Zn6Ir2Mg (space group R-3m) was studied in r2SCAN, where its absorption cross section per unit volume of a small sphere in water from 400 to 700 nm equals 14 μm²/μm³ and its absorption cross section per unit volume of a small sphere in water from 700 to 1350 nm equals 6.3 μm²/μm³.

1T-ZrTe2 (space group P-3m1) was studied in r2SCAN+rVV10, where its absorption cross section per unit volume of a small sphere in water from 400 to 700 nm equals 17 μm²/μm³ and its absorption cross section per unit volume of a small sphere in water from 700 to 1350 nm equals 4.3 μm²/μm³.

Within r2SCAN, Ag2MgBa2 (space group C2/m) is found to have an absorption cross section per unit volume of a small sphere in water from 400 to 700 nm of 40 μm²/μm³ and an absorption cross section per unit volume of a small sphere in water from 700 to 1350 nm of 5.8 μm²/μm³.

Within r2SCAN, Sc3TiPt4 (space group I4/mmm) is found to have an absorption cross section per unit volume of a small sphere in water from 400 to 700 nm of 28 μm²/μm³ and an absorption cross section per unit volume of a small sphere in water from 700 to 1350 nm of 5.2 μm²/μm³.

Within r2SCAN+rVV10, TeSe (space group Pmmn) is found to have an absorption cross section per unit volume of a small sphere in water from 400 to 700 nm of 18 μm²/μm³ and an absorption cross section per unit volume of a small sphere in water from 700 to 1350 nm of 3.8 μm²/μm³.

YMg4Ag (space group Pmma) was studied in r2SCAN, where its absorption cross section per unit volume of a small sphere in water from 400 to 700 nm equals 18 μm²/μm³ and its absorption cross section per unit volume of a small sphere in water from 700 to 1350 nm equals 3.5 μm²/μm³.

fluorite-type PtSn2 (space group Fm-3m) was studied in r2SCAN, where its absorption cross section per unit volume of a small sphere in water from 400 to 700 nm equals 12 μm²/μm³ and its absorption cross section per unit volume of a small sphere in water from 700 to 1350 nm equals 6.0 μm²/μm³.

Within r2SCAN, Ta5N6 (space group P63/mcm) is found to have an absorption cross section per unit volume of a small sphere in water from 400 to 700 nm of 14 μm²/μm³ and an absorption cross section per unit volume of a small sphere in water from 700 to 1350 nm of 4.4 μm²/μm³.